First-principles data

NiFeVSi (space group F-43m, #216) by r²SCAN + spin-orbit coupling => magnetocrystalline anisotropy energy per unit volume -0.33 MJ/m³, MAE -0.047 meV per magnetic atom
Ga4CoTi5 (space group P4/mmm, #123) by r²SCAN + spin-orbit coupling => magnetocrystalline anisotropy energy per unit volume 0.0049 MJ/m³, MAE 0.0046 meV per magnetic atom
GaCo5Ti4 (space group P4/mmm, #123) by r²SCAN + spin-orbit coupling => magnetocrystalline anisotropy energy per unit volume 0.0026 MJ/m³, MAE 0.0004 meV per magnetic atom
Zn3Co13 (space group Amm2, #38) by r²SCAN + spin-orbit coupling => magnetocrystalline anisotropy energy per unit volume 0.43 MJ/m³, MAE 0.037 meV per magnetic atom, anisotropy field B_a 0.68 T, magnetic hardness parameter √(K/(μ₀M_s²)) 0.47, theoretical (BH)_max 483 kJ/m³
Co3Mg2Sb (space group R-3m, #166) by r²SCAN + spin-orbit coupling => magnetocrystalline anisotropy energy per unit volume 1.27 MJ/m³, MAE 0.24 meV per magnetic atom
Cu2VNbGe4 (space group P4mm, #99) by r²SCAN + spin-orbit coupling => magnetocrystalline anisotropy energy per unit volume -0.022 MJ/m³, MAE -0.016 meV per magnetic atom
GaPd5Mn (space group P4/mmm, #123) by r²SCAN + spin-orbit coupling => magnetocrystalline anisotropy energy per unit volume -0.047 MJ/m³, MAE -0.032 meV per magnetic atom
Ir3Co3Mo2 (space group Amm2, #38) by r²SCAN + spin-orbit coupling => magnetocrystalline anisotropy energy per unit volume 1.06 MJ/m³, MAE 0.23 meV per magnetic atom
V4Mn5Si (space group P4/mmm) by r²SCAN + spin-orbit coupling => magnetocrystalline anisotropy energy per unit volume -0.47 MJ/m³
Ni9V2Hf (space group P4/mmm, #123) by r²SCAN + spin-orbit coupling => magnetocrystalline anisotropy energy per unit volume 0.15 MJ/m³, MAE 0.066 meV per magnetic atom
MnZr2 (space group P-3m1, #164) by r²SCAN + spin-orbit coupling => magnetocrystalline anisotropy energy per unit volume 0.32 MJ/m³, MAE 0.12 meV per magnetic atom
V2O2(CN2) (space group P-3m1) by r²SCAN + spin-orbit coupling => magnetocrystalline anisotropy energy per unit volume -0.25 MJ/m³, MAE -0.056 meV per magnetic atom